First-principles data

Bi4As2S3 in P-3m1, neutral As-on-Bi antisite (3-fold site), 36-atom cell, from the pure elements by optB88-vdW → formation energy 0.6 eV
Ba2SrIn in P4mm, Cs substituting for Ba (12-fold site), 1 in 16 by DFT (r2SCAN) → substitution energy 0.4 eV
Ba3ScHf2O9 in P-3m1 by vdW-DF-C09 → density of states within about 0.4 eV of the Fermi level 0.585 states/eV per atom
(101̄0) Au₅Ta surface in P6̄2m, 4.3 Å film by DFT (r2SCAN) → mean distance to the nearest neighbour 2.773 Å, distance between the film's outermost nuclei 2.855 Å, shortest distance between two atoms 2.769 Å
(112̄0) BiCl₆CsPb surface in P312, 7.3 Å film by PBEsol+D3(BJ) → electron affinity 3.0 eV
tantalum diboride in P3̄m1, Y-on-Ta substitution (YTa), 1 in 18 by DFT (r2SCAN) → substitution energy -0.2 eV
Hf5Zn in P4/mmm, neutral Hf vacancy (site 2 of 3), 24-atom cell by DFT (r2SCAN) → density of states within about 0.4 eV of the Fermi level 1.031 states/eV per atom
BHf₄N₃ in Pm3̄m, neutral N monovacancy (VN), 32-atom cell by DFT (PBEsol) → density of states within about 0.4 eV of the Fermi level 0.271 states/eV per atom